According to r2SCAN+rVV10, rhodium cluster containing 3 atoms on alpha-cristobalite SiO2(101), single silanol density 4.9 per nm² (lowest form found, unreacted with the surface) (remark: this method missed its lab check; may include a change of the surface itself; rests on an intact structure that is metastable against reacting with the surface) has an energy gain per atom on clustering of isolated adatoms (positive if clustering is favorable) of 1.21 eV and a detachment energy of one atom to an isolated adatom of 2.30 eV.